Calculated properties

1. ZrPdSi in Pnma, Ge substituting for Si, 1 in 8: r²SCAN+SOC substitution energy 0.27 eV
2. stannite Cu2ZnGeS4 in I-42m, tetragonal, In_Ge, sublattice concentration 1/5: DFT-r2SCAN substitution energy -0.52 eV
3. tetragonal VIr2Co in P4/mmm, tetragonal, Nb_V, sublattice concentration 1/8: AM05 (remark: doubtful: it includes the strain energy of another functional's geometry) substitution energy -0.12 eV
4. Nb2Si3C5 in P3m1, N substituting for C (site 3 of 5), 1 in 20: DFT-PBEsol substitution energy -2.10 eV
5. AuCu7Sn8 in P2/m, Bi substituting for Sn (site 3 of 3), 1 in 16: DFT-HSE06 substitution energy 0.27 eV
6. rock-salt HfC in Fm-3m, cubic, Sn_Hf, sublattice concentration 1/16: DFT-PBEsol substitution energy 5.97 eV
7. Al6As5Sb in P-4m2, Be substituting for Al (site 3 of 3), 1 in 12: DFT-r2SCAN (remark: doubtful) substitution energy 0.97 eV
8. orthorhombic SrLa3Ti4O12 in Pmm2, orthorhombic, Cl_O (site 2 of 6), sublattice concentration 1/24: mBEEF (remark: doubtful: it includes the strain energy of another functional's geometry) substitution energy 5.30 eV
9. trigonal Na3MoCl6 in P-31c, trigonal, Cr_Mo, sublattice concentration 1/4: BEEF-vdW substitution energy -1.02 eV
10. delafossite CuInO2 in R-3m, Pt substituting for In, 1 in 7: DFT-HSE06 (remark: doubtful: it includes the strain energy of another functional's geometry) substitution energy 4.57 eV
11. L12 MnPt3, Si_Pt, sublattice concentration 1/24: DFT-r2SCAN (remark: doubtful: it includes the strain energy of another functional's geometry) substitution energy -0.93 eV
12. Cu3Au-type PtNi3, Hf_Ni, sublattice concentration 1/24: PET-OMat-S (machine-learned potential) substitution energy -2.05 eV
13. monoclinic InGaPAs in P2, monoclinic, Cd_In (site 1 of 2), sublattice concentration 1/6: DFT-HSE06 (remark: doubtful: it includes the strain energy of another functional's geometry) substitution energy 1.28 eV
14. cubic LaRhSi in P2_13, cubic, Sn_Si, sublattice concentration 1/8: DFT-r2SCAN substitution energy 0.79 eV
15. orthorhombic Cu3Al in Pmmn, orthorhombic, Au_Cu (site 2 of 2), sublattice concentration 1/24: DFT-PBEsol substitution energy -0.09 eV
16. tetragonal Ti4O5 in I4/m, tetragonal, Sn_Ti, sublattice concentration 1/16: DFT-PBEsol substitution energy 6.04 eV
17. monoclinic Ag3Cu2InSn2 in Pm, monoclinic, Au_Ag (next to 2 Ag, 4 Cu, 2 In and 3 Sn), sublattice concentration 1/12: PET-OMat-S (machine-learned potential) substitution energy -0.31 eV
18. tetragonal CuPN2 in I-42d, tetragonal, Cl_N, sublattice concentration 1/16: DFT-PBEsol substitution energy 4.59 eV
19. tetragonal Ba2Pd4Sn3Bi in P-4m2, tetragonal, Cd_Sn (4-fold site), sublattice concentration 1/9: rev-vdW-DF2 (remark: doubtful: it includes the strain energy of another functional's geometry) substitution energy 0.16 eV
20. tetragonal Ag2HgSnTe4 in I-42m, tetragonal, In_Hg, sublattice concentration 1/4: PET-MAD-S 1.6+D3(BJ) (machine-learned potential) substitution energy -0.54 eV
21. trigonal Al3B5P5As3 in P3m1, trigonal, S_P (site 1 of 5), sublattice concentration 1/15: DFT-HSE06 (remark: doubtful: the cells may differ in a second way, such as a distortion that only some of them made, so their differences needn't come from the stated change) substitution energy 1.44 eV
22. tetragonal Pd5SnGe in P4/mmm, tetragonal, Cd_Sn, sublattice concentration 1/4: optPBE-vdW (remark: doubtful: it includes the strain energy of another functional's geometry) substitution energy 0.59 eV
23. monoclinic As2Se3 in C2/m, monoclinic, Au_As (6-fold site), sublattice concentration 1/12: PET-OMat-S (machine-learned potential) (remark: doubtful: it includes the strain energy of another functional's geometry) substitution energy 0.66 eV
24. rhombohedral BaBiO3, As_O, sublattice concentration 1/18: DFT-HSE06 (remark: doubtful: the cells may differ in a second way, such as a distortion that only some of them made, so their differences needn't come from the stated change) substitution energy 1.23 eV
25. tetragonal Sc4Co3Zn in P4/mmm, tetragonal, Al_Zn, sublattice concentration 1/4: SOGGA (remark: doubtful: it includes the strain energy of another functional's geometry) substitution energy -0.32 eV
26. rhombohedral Rb2AuCl in R-3m, rhombohedral, S_Cl, sublattice concentration 1/7: r²SCAN+D4 substitution energy 3.33 eV
27. Mg6Pd2Cu in P-3m1, Fe substituting for Cu, 1 in 4: DFT-r2SCAN substitution energy 1.25 eV
28. L12-ordered CoPt3, Zr_Pt, sublattice concentration 1/24: DFT-PBEsol substitution energy -2.51 eV
29. cubic Zr3Zn3N in Fd-3m, cubic, Si_Zn (12-fold site), sublattice concentration 1/12: DFT-HSE06 substitution energy -0.63 eV
30. triclinic Zn7S5Te2 in P1, triclinic, Sb_S (site 3 of 5), sublattice concentration 1/10: DFT-r2SCAN substitution energy 2.96 eV
31. stibnite Sb2S3 in Pnma, orthorhombic, B_Sb (3-fold site), sublattice concentration 1/24: r²SCAN+D3(BJ) substitution energy 0.47 eV
32. CuMoO4-III, F_O (next to 1 Cu and 1 Mo), sublattice concentration 1/16: DFT-r2SCAN (remark: not the ground state) substitution energy -1.09 eV